Computed values

| compound | system | method | remark | stable charge across the gap of Si [e] |
|---|---|---|---|---|
| Si2N2O on Si(001) | Si dangling bond (backed by three Si, a centre of the Pb family) with added F near the interface, 0.9 Å into the Si from interface 1 | r²SCAN | one site in one model; shallow levels aren't counted; a lower structure may be missing | 0.00 |
| Si on Al's site near the interface of Al2O3 on Si(001) | bottom Si(001)/a-Al<sub>2</sub>O<sub>3</sub> interface #2, 7.1 Å into the a-Al<sub>2</sub>O<sub>3</sub>, site bonded to 5 O | HISS | one site in one model; shallow levels aren't counted; includes a wider rearrangement of the stack | 1 |
| a regular Hf atom (as a self-trapping site) near the interface of La-doped HfO2/SiO2 on Si(001) | 0.7 Å into the amorphous HfO2 from interface 2, the first interface of SiO2 with HfO2, at a site bonded to 5 O | HISS | one site in one model; shallow levels aren't counted | 0.00 |
| O dangling bond (backed by one Si) with added F near the interface of SiO2 on Si(001) (model 3) | distance from interface 1 into the amorphous SiO<sub>2</sub>: 5.4 Å | TASK | one site in one model; shallow levels aren't counted; a lower structure may be missing; the passivant doesn't stay bonded at the defect; the defect moves or rebonds away from this site | -1 |